First-principles data

## strontium calcium antimonide (Sr3Ca2Sb3) in P63/mcm, no. 193
r2SCAN+rVV10 results
average Bader volume of Sr: 23.2 Å^3
average Bader volume of Ca: 16.0 Å^3
average Bader volume of Sb: 53.0 Å^3